{"formula": "alpha-quartz silica", "sg": "No. 154", "case": "Mg substitutional on Si neighboring Na at an interstitial site, charge-state-specific ground-state geometry", "xc": "r²SCAN", "remark": "the supercell may bias an open shell's anisotropy; depends on the cell's size; not checked against measurements", "lowest eigenvalue of the elastic dipole tensor in charge state 0 (positive for lattice expansion) [eV]": -1.0, "middle principal value of the elastic dipole tensor P_ij at q = 0 (positive = expands the crystal) [eV]": 8.0, "largest principal value of the elastic dipole tensor in charge state 0 (positive for lattice expansion) [eV]": 16.6}
{"formula": "4H-silicon carbide", "sg": "No. 186", "case": "Al substitutional on Si neighboring O at an interstitial site, charge-state-specific ground-state geometry", "xc": "HSE", "remark": "not checked against measurements", "lowest eigenvalue of the elastic dipole tensor in charge state 0 (positive for lattice expansion) [eV]": 12.7, "middle principal value of the elastic dipole tensor P_ij at q = 0 (positive = expands the crystal) [eV]": 13.0, "largest principal value of the elastic dipole tensor in charge state 0 (positive for lattice expansion) [eV]": 30.5}
{"formula": "wurtzite AlN", "sg": "P63mc", "case": "Ca on Al's site next to Ge on Al's site, in its lowest form at each charge", "xc": "HSE", "remark": "not checked against measurements", "lowest principal value of the elastic dipole tensor for q = +1, E_F = E_VBM (positive = expansive) [eV]": 13.6, "middle eigenvalue of the elastic dipole tensor, charge state +1, E_F at the valence band maximum (positive for lattice expansion) [eV]": 15.2, "most positive principal value of the elastic dipole tensor for charge state +1, Fermi level pinned at the VBM (positive for an expansive defect) [eV]": 20.3}
{"formula": "alpha-Al2O3", "sg": "R-3c", "case": "Ga on Al's site next to Zr on Al's site, in its lowest form at each charge", "xc": "HSE", "remark": "not checked against measurements", "lowest principal value of the elastic dipole tensor for q = -1, E_F = E_VBM (positive = expansive) [eV]": 22.9, "middle eigenvalue of the elastic dipole tensor, charge state -1, E_F at the valence band maximum (positive for lattice expansion) [eV]": 42.0, "most positive principal value of the elastic dipole tensor for charge state -1, Fermi level pinned at the VBM (positive for an expansive defect) [eV]": 42.0}
{"formula": "monoclinic hafnium oxide", "case": "La substitutional on Hf neighboring a vacancy on the O sublattice, charge-state-specific ground-state geometry", "xc": "DD-r2SCAN", "remark": "the supercell may bias an open shell's anisotropy; not checked against measurements", "lowest eigenvalue of the elastic dipole tensor in charge state 0 (positive for lattice expansion) [eV]": 3.8, "middle principal value of the elastic dipole tensor P_ij at q = 0 (positive = expands the crystal) [eV]": 13.0, "largest principal value of the elastic dipole tensor in charge state 0 (positive for lattice expansion) [eV]": 18.0}
{"formula": "β-Ga2O3", "sg": "C2/m", "case": "Ge on Ga's site next to Mg on Ga's site, in its lowest form at each charge", "xc": "HSE", "remark": "not checked against measurements", "lowest eigenvalue of the elastic dipole tensor in charge state 0 (positive for lattice expansion) [eV]": 0.9, "middle principal value of the elastic dipole tensor P_ij at q = 0 (positive = expands the crystal) [eV]": 1.7, "largest principal value of the elastic dipole tensor in charge state 0 (positive for lattice expansion) [eV]": 3.0}
{"formula": "hexagonal gallium nitride", "case": "Mg substitutional on Ga neighboring a Mg substitutional on Ga, charge-state-specific ground-state geometry", "xc": "DD-r2SCAN", "remark": "not checked against measurements", "lowest principal value of the elastic dipole tensor for q = -1, E_F = E_VBM (positive = expansive) [eV]": 5.7, "middle eigenvalue of the elastic dipole tensor, charge state -1, E_F at the valence band maximum (positive for lattice expansion) [eV]": 10.3, "most positive principal value of the elastic dipole tensor for charge state -1, Fermi level pinned at the VBM (positive for an expansive defect) [eV]": 10.8}
{"formula": "ZB gallium arsenide", "case": "Ir at an interstitial site, charge-state-specific ground-state geometry", "xc": "DD-r2SCAN", "lowest principal value of the elastic dipole tensor for q = -1, E_F = E_VBM (positive = expansive) [eV]": 7.4, "middle eigenvalue of the elastic dipole tensor, charge state -1, E_F at the valence band maximum (positive for lattice expansion) [eV]": 7.5, "most positive principal value of the elastic dipole tensor for charge state -1, Fermi level pinned at the VBM (positive for an expansive defect) [eV]": 10.1}